Calculations on hexagonal PbTe in P63/mmc (initially wurtzite) with RPA@r2SCAN yield an E − E(NiAs-type) of 150.7 meV/atom.

With PET-OMat-S (machine-learned potential), we obtain for orthorhombic Mg3YLu2Pd2Au in Amm2 a Voigt–Reuss–Hill shear modulus of 18.19 GPa, a Young's modulus (Voigt–Reuss–Hill average) of 50.28 GPa, a Poisson's ratio (Hill) of 0.382, a longitudinal acoustic velocity (polycrystalline average) of 3.479 km/s, a transverse elastic wave velocity in the polycrystal of 1.520 km/s and a θD^el of 183.5 K.

With HSE06, we obtain for orthorhombic CoGaAl2 in Cmcm a volume of 14 Å^3/atom.

Calculations on orthorhombic MgGa2SnN4 in Pmm2 (-1.2% uniaxial deformation along [010]) with HLE17 yield a theoretical min. direct gap of 0.972 eV.